ScIn2GaN4 (Cm)
functional: DFT (PBEsol)
minimum distance from Sc to its nearest neighbors: 2.055 Å
longest Sc bond length in the first coordination shell: 2.133 Å

YSc2AlN4 (Cm)
functional: DFT (PBEsol)
minimum distance from Sc to its nearest neighbors: 2.168 Å
longest Sc bond length in the first coordination shell: 2.459 Å

Ge3Sc2Se3Te3 (C2/m)
functional: DFT (PBE)
minimum distance from Sc to its nearest neighbors: 2.721 Å
longest Sc bond length in the first coordination shell: 3.039 Å

Sc2GaAlO6 (Cm)
functional: DFT (r2SCAN)
minimum distance from Sc to its nearest neighbors: 1.961 Å
longest Sc bond length in the first coordination shell: 2.247 Å

ScInN2 (C2/m)
functional: DFT (PBEsol)
minimum distance from Sc to its nearest neighbors: 2.225 Å
longest Sc bond length in the first coordination shell: 2.281 Å

ScGaN2 (Cm)
functional: DFT (LDA)
minimum distance from Sc to its nearest neighbors: 2.026 Å
longest Sc bond length in the first coordination shell: 2.124 Å

ScAlN2 (C2/m)
functional: DFT (PBEsol)
minimum distance from Sc to its nearest neighbors: 2.131 Å
longest Sc bond length in the first coordination shell: 2.250 Å

ScInSi2O7 (C2)
functional: DFT (PBE)
minimum distance from Sc to its nearest neighbors: 2.101 Å
longest Sc bond length in the first coordination shell: 2.198 Å

Y3Sc4InN8 (Pm)
functional: DFT (PBE)
minimum distance from Sc to its nearest neighbors: 2.218 Å
longest Sc bond length in the first coordination shell: 2.446 Å

CsSc3Au2Te6 (C2/m)
functional: DFT (LDA)
minimum distance from Sc to its nearest neighbors: 2.810 Å
longest Sc bond length in the first coordination shell: 2.940 Å